{"compound": "Zn6Ca2Ge3", "space_group": "P-62m", "method": "r2SCAN", "ε″ (interband, 0.5 eV)": 10, "ε″ (interband, 0.75 eV)": 14, "ε″ (interband, 1 eV)": 23, "ε″ (interband, 1.25 eV)": 15, "ε″ (interband, 1.5 eV)": 15, "ε″ (interband, 2 eV)": 19}
{"compound": "Al2Ru", "space_group": "I4/mmm", "method": "r2SCAN", "ε″ (interband, 0.5 eV)": 0.08, "ε″ (interband, 0.75 eV)": 3.2, "ε″ (interband, 1 eV)": 5.5, "ε″ (interband, 1.25 eV)": 6.1, "ε″ (interband, 1.5 eV)": 5.1, "ε″ (interband, 2 eV)": 8.6}